DFT results

We ran SevenNet-0 (machine-learned potential) on Li2Y2SiS6 [Cc] and found that its E_form is -1.5 eV/atom.

When WTa2S4Se2 [P-6m2] (-4.5% biaxial strain in the (0001) plane, other dimensions held) is calculated with r2SCAN+D3(BJ), the ⟨dNN⟩ is 2.455 Å, the shortest Ta–neighbor distance in the first coordination shell is 2.428 Å and the maximum distance from Ta to its first-shell neighbors is 2.432 Å.

When ordered Cd2Ge0.5Si0.5O4 [No. 10] ((010) in-plane biaxial strain of +2.4%) is calculated with HSE, the maximum distance from Si to its first-shell neighbors is 1.903 Å.

We ran r²SCAN on Ba3FeTa2O9 [P-3m1] (-1.5% biaxial strain in the (0001) plane) (remark: doubtful: the run may have ended in a false, metastable or unconverged electronic or spin state) and found that its density of electronic states g(E) within roughly 0.4 eV on either side of the Fermi level is 0.167 states/eV per atom and its spin polarisation near the Fermi level is -99.94 %.